compound & space group & system & method & formation energy per atom [eV/atom] & experimental value \\
\hline
Ti3TaC4 & Pm-3m & - & r2SCAN & -0.96 & - \\
rock-salt BaTe & - & - & r2SCAN+rVV10 & -2.11 & formation enthalpy = -269.6 kJ/mol \\
TiVS2 & P-3m1 & - & r2SCAN & -1.42 & - \\
BiAlTe2 & P21/m & no spin & r2SCAN+rVV10 & -0.28 & - \\
Ge2TaO6 & C2/c & - & r2SCAN & -2.21 & - \\
Cu$_{2}$Co$_{3}$SnS$_{8}$ & #166 & - & r2SCAN+rVV10 & -0.50 & - \\
Mg3Au2Al5 & C2/c & - & PBEsol & -0.30 & - \\
CoIrZn$_{2}$ & #139 & - & r2SCAN & -0.14 & - \\
FeIn$_{2}$GaAlO$_{6}$N & #186 & - & r2SCAN+U & -1.92 & - \\
Sc$_{2}$Te$_{2}$Se & #36 & - & r2SCAN+rVV10 & -1.60 & - \\
ScSb3S6 & Pnma & - & r2SCAN+rVV10 & -0.78 & - \\
AgHf$_{2}$Se$_{4}$ & #10 & - & r2SCAN+rVV10 & -1.17 & - \\
Al$_{2}$BN$_{3}$ & #160 & - & r2SCAN & -1.22 & - \\
LiScSi & #216 & - & r2SCAN & -0.44 & - \\
Sr$_{2}$CrOsO$_{6}$ & #12 & - & r2SCAN+U & -2.45 & - \\
marcasite-type CoSe$_{2}$ & - & - & r2SCAN & -0.34 & CoSe2 (Pa-3): formation enthalpy = -92.5 kJ/mol (298.15 K, from cell measurements at 343 to 431 K, electrochemical cell) \\
CuIn$_{2}$GeO$_{6}$ & #73 & - & r2SCAN & -1.56 & - \\
Nb$_{3}$Mn$_{3}$BeSiP & #174 & - & r2SCAN & -0.56 & - \\
Mg$_{2}$WSe$_{5}$ & #187 & - & r2SCAN+rVV10 & -0.69 & - \\
SrZn$_{2}$MoN$_{4}$ & #198 & - & r2SCAN & -0.55 & - \\
Mn$_{2}$HgSn & #123 & - & r2SCAN+rVV10 & 0.02 & - \\
Y3NiHfN5 & C2/m & - & r2SCAN & -1.59 & - \\
MgPdC & #123 & - & r2SCAN & -0.07 & - \\
FePtGa & P63/mmc & - & r2SCAN & -0.39 & - \\
Y$_{2}$Si$_{5}$ & #141 & - & r2SCAN & -0.38 & - \\
HgTa$_{4}$O$_{11}$ & #46 & - & r2SCANh & -2.77 & - \\
Mn$_{3}$MoO$_{6}$ & #148 & - & r2SCAN+U & -2.00 & - \\
HfNi$_{4}$As$_{4}$ & #44 & - & r2SCAN+rVV10 & -0.48 & - \\
CoGaSe$_{3}$ & #1 & - & r2SCAN+rVV10 & -0.48 & - \\
CrNiSi$_{2}$ & #146 & spin-restricted & r2SCAN & -0.28 & - \\
TiSn3O5 & P-1 & - & r2SCAN+rVV10 & -2.05 & - \\
SbBrCl6 & C2/m & - & optB86b-vdW & -0.64 & - \\